Calculated properties

## H-transfer step from adsorbed BHF2 to the Ru(0001) surface, BHF2* → BF2* + H*
r²SCAN+rVV10//rev-vdW-DF2 results
remark: not checked against measurements
reaction energy for separately adsorbed reactants and products: -0.11 eV